GdCuOS [P4/nmm] by r²SCAN shifted to the HSE06 gap => long-wavelength limit of the optical refractive index n∞ 2.52, high-frequency dielectric constant 6.37, RI at 589 nm 2.67, optical anisotropy Δn in the long-wavelength limit 0.099, birefringence at 589 nm 0.133, Abbe number (νd) 12
BiCrSbO6 [P42nm] by r²SCAN+U shifted to the HSE06 gap => long-wavelength limit of the optical refractive index n∞ 3.41, high-frequency dielectric constant 11.6, RI at 589 nm 1.87, optical anisotropy Δn in the long-wavelength limit 0.894, birefringence at 589 nm 1.533, photon energy at which the direct absorption coefficient reaches 1 μm⁻¹ 0.96 eV
Rb3GeS3 [C2/m] by r²SCAN+rVV10 shifted to the HSE06 gap => long-wavelength limit of the optical refractive index n∞ 1.97, high-frequency dielectric constant 3.88, RI at 589 nm 2.05, optical anisotropy Δn in the long-wavelength limit 0.023, birefringence at 589 nm 0.006, Abbe number (νd) 15
C11H8Br3O7Re [P-1] by r²SCAN+rVV10 shifted to the HSE06 gap => long-wavelength limit of the optical refractive index n∞ 2.01, high-frequency dielectric constant 4.03, RI at 589 nm 2.18, optical anisotropy Δn in the long-wavelength limit 0.450, birefringence at 589 nm 0.683, photon energy at which the direct absorption coefficient reaches 1 μm⁻¹ 2.68 eV
Zn2OS [I-42d] by r²SCAN shifted to the HSE06 gap => long-wavelength limit of the optical refractive index n∞ 2.20, high-frequency dielectric constant 4.84, RI at 589 nm 2.31, optical anisotropy Δn in the long-wavelength limit 0.012, birefringence at 589 nm 0.001, photon energy at which the direct absorption coefficient reaches 1 μm⁻¹ 2.65 eV
Li2Ba2TeO6 [R-3m] by r²SCAN shifted to the HSE06 gap => long-wavelength limit of the optical refractive index n∞ 1.84, high-frequency dielectric constant 3.39, RI at 589 nm 1.87, optical anisotropy Δn in the long-wavelength limit 0.044, birefringence at 589 nm 0.047, Abbe number (νd) 48
C14H8N2 [C2/c] by r²SCAN+rVV10 shifted to the HSE06 gap => long-wavelength limit of the optical refractive index n∞ 1.90, high-frequency dielectric constant 3.60, RI at 589 nm 1.98, optical anisotropy Δn in the long-wavelength limit 0.483, birefringence at 589 nm 0.552, Abbe number (νd) 15
PbVWO6 [C2] by r²SCAN+U shifted to the HSE06 gap => long-wavelength limit of the optical refractive index n∞ 2.28, high-frequency dielectric constant 5.20, RI at 589 nm 2.40, optical anisotropy Δn in the long-wavelength limit 0.189, birefringence at 589 nm 0.232, photon energy at which the direct absorption coefficient reaches 1 μm⁻¹ 2.58 eV
Li8Fe4O11 [P1] by r²SCAN+U shifted to the HSE06 gap => long-wavelength limit of the optical refractive index n∞ 2.16, high-frequency dielectric constant 4.66, RI at 589 nm 2.42, optical anisotropy Δn in the long-wavelength limit 0.184, birefringence at 589 nm 0.314, photon energy at which the direct absorption coefficient reaches 1 μm⁻¹ 2.20 eV
InGeTe3 [P-31m] by r²SCAN+rVV10 shifted to the HSE06 gap => long-wavelength limit of the optical refractive index n∞ 3.42, high-frequency dielectric constant 11.7, RI at 589 nm 4.28, optical anisotropy Δn in the long-wavelength limit 0.363, birefringence at 589 nm 1.165, photon energy at which the direct absorption coefficient reaches 1 μm⁻¹ 1.56 eV
Tl2Fe(SO4)2·6H2O Tutton salt by r²SCAN+U shifted to the HSE06 gap => long-wavelength limit of the optical refractive index n∞ 1.65, high-frequency dielectric constant 2.74, RI at 589 nm 1.68, optical anisotropy Δn in the long-wavelength limit 0.014, birefringence at 589 nm 0.015, Abbe number (νd) 43 [expt.: refractive index = 1.6162 (at 589 nm, greatest principal value), size of the birefringence = 0.0233 (monoclinic Tutton's salt, single crystal, at 589 nm)]
PtHBr [Ama2] by r²SCAN shifted to the HSE06 gap with spin–orbit coupling => long-wavelength limit of the optical refractive index n∞ 2.72, high-frequency dielectric constant 7.37, RI at 589 nm 3.07, optical anisotropy Δn in the long-wavelength limit 0.849, birefringence at 589 nm 1.204, photon energy at which the direct absorption coefficient reaches 1 μm⁻¹ 2.53 eV
beta-mercury peroxide by r²SCAN+rVV10 shifted to the HSE06 gap => long-wavelength limit of the optical refractive index n∞ 2.20, high-frequency dielectric constant 4.83, RI at 589 nm 2.40, optical anisotropy Δn in the long-wavelength limit 0.459, birefringence at 589 nm 0.612, photon energy at which the direct absorption coefficient reaches 1 μm⁻¹ 2.24 eV
LiSr2RuN4 [P21/m] by r²SCAN shifted to the HSE06 gap => long-wavelength limit of the optical refractive index n∞ 3.97, high-frequency dielectric constant 15.8, RI at 589 nm 2.28, optical anisotropy Δn in the long-wavelength limit 1.186, birefringence at 589 nm 1.282, photon energy at which the direct absorption coefficient reaches 1 μm⁻¹ 0.91 eV
SrMo2O5(SeO3)2 [P-1] by r²SCAN+rVV10 shifted to the HSE06 gap => long-wavelength limit of the optical refractive index n∞ 2.06, high-frequency dielectric constant 4.24, RI at 589 nm 2.13, optical anisotropy Δn in the long-wavelength limit 0.172, birefringence at 589 nm 0.204, Abbe number (νd) 20
Sr2LaRuO6 [P21/c] by r²SCAN shifted to the HSE06 gap => long-wavelength limit of the optical refractive index n∞ 2.19, high-frequency dielectric constant 4.81, RI at 589 nm 2.31, optical anisotropy Δn in the long-wavelength limit 0.017, birefringence at 589 nm 0.039, photon energy at which the direct absorption coefficient reaches 1 μm⁻¹ 3.00 eV
K3FeCl5 [I422] by r²SCAN+U+rVV10 shifted to the HSE06 gap => long-wavelength limit of the optical refractive index n∞ 1.65, high-frequency dielectric constant 2.72, RI at 589 nm 1.67, optical anisotropy Δn in the long-wavelength limit 0.014, birefringence at 589 nm 0.016, Abbe number (νd) 40
CuZn3W4O16 [P2] by r²SCAN shifted to the HSE06 gap => long-wavelength limit of the optical refractive index n∞ 2.14, high-frequency dielectric constant 4.57, RI at 589 nm 2.19, optical anisotropy Δn in the long-wavelength limit 0.142, birefringence at 589 nm 0.153, Abbe number (νd) 32
HoSbO4 [P21/c] by r²SCAN shifted to the HSE06 gap => long-wavelength limit of the optical refractive index n∞ 1.94, high-frequency dielectric constant 3.77, RI at 589 nm 1.97, optical anisotropy Δn in the long-wavelength limit 0.044, birefringence at 589 nm 0.045, Abbe number (νd) 41
Ca2AsI [R-3m] by r²SCAN+rVV10 shifted to the HSE06 gap => long-wavelength limit of the optical refractive index n∞ 2.39, high-frequency dielectric constant 5.73, RI at 589 nm 2.63, optical anisotropy Δn in the long-wavelength limit 0.014, birefringence at 589 nm 0.066, photon energy at which the direct absorption coefficient reaches 1 μm⁻¹ 2.57 eV
Zn(NO3)2 [Pa-3] by r²SCAN shifted to the HSE06 gap => long-wavelength limit of the optical refractive index n∞ 1.68, high-frequency dielectric constant 2.81, RI at 589 nm 1.70, Abbe number (νd) 40, photon energy at which the direct absorption coefficient reaches 1 μm⁻¹ 5.62 eV, theoretical offset of the absorption onset above the band gap 0.10 eV
InSnAsSe [P3m1] by r²SCAN+rVV10 shifted to the HSE06 gap => long-wavelength limit of the optical refractive index n∞ 3.40, high-frequency dielectric constant 11.6, RI at 589 nm 3.83, optical anisotropy Δn in the long-wavelength limit 0.341, birefringence at 589 nm 0.168, photon energy at which the direct absorption coefficient reaches 1 μm⁻¹ 0.61 eV
C14H12N4 [P-1] by r²SCAN+rVV10 shifted to the HSE06 gap => long-wavelength limit of the optical refractive index n∞ 1.83, high-frequency dielectric constant 3.36, RI at 589 nm 1.90, optical anisotropy Δn in the long-wavelength limit 0.332, birefringence at 589 nm 0.379, Abbe number (νd) 15
Ca2In2O5 [Pnma] by r²SCAN shifted to the HSE06 gap => long-wavelength limit of the optical refractive index n∞ 1.92, high-frequency dielectric constant 3.67, RI at 589 nm 1.97, optical anisotropy Δn in the long-wavelength limit 0.022, birefringence at 589 nm 0.027, photon energy at which the direct absorption coefficient reaches 1 μm⁻¹ 3.46 eV